Calculated properties

With HSE06-D3(BJ)//r2SCAN+rVV10, we obtain for the reaction Ga(C2H5)3* → Ga vacancy + Ga(C2H5)3(g) at a top Ga atom (originally bonded to 5 F) on GaF3 in amorphous form (A = 1.39 nm² per surface cell) (remark: not checked against measurements; a state may be metastable; one site of one small amorphous model) a desorption energy of the etch product of 2.15 eV.